Computed values

DFT-r2SCAN gives Si on Ga's site next to interstitial O in β-Ga2O3 (C2/m) a transition level above valence band (+1/-1) of 1.90 eV.
r2SCAN with HSE06 band edges gives a substitutional fluorine impurity at the sulfur site ($\mathrm{F_{S}}$) in AgZn$_{3}$GaS$_{5}$ (P1, no. 1) (at (0.1, 0.13, 0.4), Wyckoff 1a) a transition level above valence band (+1/-1) of 1.95 eV and a transition level below conduction band (+1/-1) of 0.90 eV.
DFT-r2SCAN gives the (101) face of chalcopyrite MgSnP$_{2}$ (terminated by a half layer of P, with Mg, P and Sn beneath) a mean surface energy of 0.88 J/m², an empty surface states below conduction bottom of 0.61 eV and a mean tensile surface stress averaged over directions of 2.0 N/m.
DFT-r2SCAN predicts that the (101) face of Hf$_{2}$Au (I4/mmm, no. 139) (Au-terminated, with Hf beneath) has a work function of 4.3 eV.
DFT-r2SCAN predicts that the neutral oxygen vacancy ($\mathrm{V_{O}}$) in TiSn$_{7}$O$_{16}$ (Immm, no. 71) (Wyckoff position 4e at (0.3, 0, 0), O-rich limit) has a unrelaxed formation energy of 5.01 eV and a change of net moment of 0.0 μB.
DFT-r2SCAN predicts that the neutral nickel vacancy ($\mathrm{V_{Ni}}$) in Ni$_{3}$Al$_{4}$ (Ia$\bar{3}$d, no. 230) (nickel chemical potential at its upper limit) has a formation energy of 1.8 eV.
r2SCAN+rVV10 predicts that the (110) face of MgCdZn$_{2}$Te$_{4}$ (I$\bar{4}$2m, no. 121) (MgCdTe$_{2}$-terminated, with Zn$_{2}$Te$_{2}$ beneath, from the bulk band edges) has an electron affinity of 3.7 eV.
r2SCAN+U gives the (01$\bar{1}$) face of Na$_{2}$Ni(SeO$_{4}$)$_{2}$·2H$_{2}$O (P$\bar{1}$, no. 2) (Na-terminated, with H beneath) a moment within spheres of topmost atoms (Ni) of 1.72 μB.
DFT-r2SCAN predicts that the (001) face of Zn$_{2}$SiO$_{4}$ (Pbca, no. 61) (terminated by 2 O, with Zn beneath, from the bulk band edges) has an electron affinity of 4.2 eV.
r2SCAN with HSE06 band edges gives the arsenic vacancy ($\mathrm{V_{As}}$) in PbAs$_{2}$O$_{6}$ (P$\bar{3}$1m, no. 162) a unpaired electrons (charge +1) of 0.00, a unpaired electrons (charge 0) of 1, a unpaired electrons (charge -1) of 0.00, a unpaired electrons (charge -2) of 1, a unpaired electrons (charge -3) of 0.00 and a unpaired electrons (charge -4) of 1.
r2SCAN+rVV10 with HSE06 band edges predicts that a substitutional zirconium impurity at the scandium site ($\mathrm{Zr_{Sc}}$) in YScSe$_{3}$ (C2/m, no. 12) (at (0, 0, 0) on Wyckoff site 2a, growth optimized to form this defect) has a formation energy with Fermi level at valence band top (charge +1) of -1.01 eV, a formation energy with Fermi level at valence band top (charge 0) of 0.24 eV, a formation energy with Fermi level at valence band top (charge -1) of 1.89 eV and a formation energy with Fermi level at valence band top (charge -2) of 3.98 eV.
DFT-HSE06 gives the (010) face of orthorhombic SrPbO$_{3}$ (O-terminated, with Pb beneath, from the bulk band edges) an electron affinity of 5.2 eV.